Calculated properties

Formula & Symmetry & Functional & Result \\
\hline
NdOs2 & No. 194 & r²SCAN & energy of formation -0.13 eV/atom \\
C4H14F5InN2 & No. 72 & r2SCAN+rVV10 & elastic constant (C44) 17.6 GPa; elastic constant (C55) 10.0 GPa; elastic constant (C66) 15.7 GPa \\
PaTc2Al & No. 123 & r²SCAN & mean interband ε2 from 800 to 2500 nm 28 \\
NaBaNdGe3O9 & P212121 & r²SCAN & field gradient Vzz (Na) -0.96 ×10²¹ V/m²; field gradient's asymmetry (Na) 0.77; quadrupole coupling size (Na) 2.40 MHz; highest NQR line (Na) 1.31 MHz; field gradient Vzz (Ba) -11.5 ×10²¹ V/m²; field gradient's asymmetry (Ba) 0.64 \\
Rb3NaMn2Br8 & No. 164 & r2SCAN+U+rVV10 & electrons per atom (filled shells, Rb 4p) 6.0; band centre from the valence band top (filled shells, Rb 4p) -9.70 eV; electrons per atom (filled shells, Mn 3d) 5.2; band centre from the valence band top (filled shells, Mn 3d) -2.79 eV; electrons per atom (filled shells, Br 4p) 5.7; band centre from the valence band top (filled shells, Br 4p) -1.48 eV \\
Sr6ZnIr2O12 & No. 12 & r²SCAN & net moment 0.00 μB/atom \\
BaNi2Al3 & No. 63 & r²SCAN & states at the Fermi level per eV per atom of its element (Ba 5d) 0.56; states at the Fermi level per eV per atom of its element (Ni 3d) 0.43; states at the Fermi level per eV per atom of its element (Al 3p) 0.33 \\
La2PdCu3 & No. 69 & r²SCAN & states at the Fermi level 0.74 per eV per atom \\